Task: estimate the r2SCAN ΔSCF on r2SCAN+rVV10 geometries result for an O atom (in C2F3O2; bonded to C, and to Zr of the surface; one of 2 alike) of reacted CF3COOH (split into C2F3O2 (on Zr) and H (on O)) on bare monoclinic ZrO2(-111) (coverage 0.75 per nm²) (remark: not checked against measurements; other products may be lower).
Answer: O 1s binding energy shift relative to O bonded to C in gas-phase CF3COOH -2.04 eV, ΔBE_initial(O 1s) vs. O bonded to C in CF3COOH(g) -0.08 eV and electronic relaxation part of the oxygen 1s XPS shift, referenced to O attached to C in CF3COOH vapour -1.96 eV

Q: What does optB88-vdW on rev-vdW-DF2 geometries give for an ordered monolayer of the phosphonic acid C18H39O3P (R-PO(OH)2 → RPO3* + H2, R = octadecyl) on clean gold (111) surface (4.58 molecules per nm², 1 per cell) (remark: not checked against measurements; noisy by about 0.05 eV; without the herringbone reconstruction)?
A: The bare-surface work function Φ_0 is 5.46 eV.